* ordered In<sub>0.5</sub>Ga<sub>0.5</sub>Se<sub>0.5</sub>Te<sub>0.5</sub>, atomically thin sheet: r²SCAN+rVV10 (remark: doubtful) ionization energy 5.68 eV
* orthorhombic SnSi<sub>2</sub> in Imma: RPBE density of states within about 0.4 eV of the Fermi level 0.161 states/eV per atom
* Sc<sub>2</sub>SeTe<sub>2</sub>, atomically thin sheet, bilayer, 0° twist, Te atop Se: PBE+D3(BJ) binding energy of the two layers 0.272 J/m²
* rhombohedral Bi<sub>2</sub>AlRuO<sub>6</sub> in R3, superlattice, 2/2 stacking: DFT-PBE energy of formation -1.47 eV/atom
* Cd<sub>2</sub>PCl, atomically thin sheet, two monolayers stacked with a 180° twist, cadmium above chlorine: PBE+D3(BJ) binding energy of the two layers 0.273 J/m²
* Y2Te2Se, sheet, two layers, parallel, Te over Y: PET-OMAD-S+D3(BJ) (machine-learned potential) binding energy of the two layers 0.580 J/m²
* monoclinic KTlPb<sub>2</sub>I<sub>6</sub> in C2/m, superlattice, 2/2 stacking: DFT-r2SCAN energy of formation -1.10 eV/atom
* tetragonal HfScN<sub>2</sub> in P4/mmm, superlattice, 1/1 stacking: DFT-r2SCAN density of states within about 0.4 eV of the Fermi level 0.207 states/eV per atom, shear modulus (Hill average) 189.7 GPa, Young's modulus (Hill average) 454.8 GPa, Poisson's ratio (Hill average) 0.199, longitudinal speed of sound in a polycrystal 7.428 km/s, transverse speed of sound in a polycrystal 4.554 km/s
* trigonal NbMoSSeTe<sub>2</sub> in P3m1, superlattice, 2/2 stacking: DFT-PBE net moment 0.00 μB/atom
* HfTiMo2CN3 in P3m1, 1 + 1 superlattice: DFT-PBEsol (remark: doubtful) density of states within about 0.4 eV of the Fermi level 0.609 states/eV per atom
* trigonal ordered Hf<sub>0.5</sub>Ti<sub>0.5</sub>SiC<sub>2</sub> in P3m1, superlattice, 2/2 stacking: MACE-MPA-0+D3(BJ) (machine-learned potential) energy of formation 0.01 eV/atom
* BiSbSTe2, sheet, two layers, turned 180°, Te over Te: RPBE+D3 theoretical smallest direct gap 0.933 eV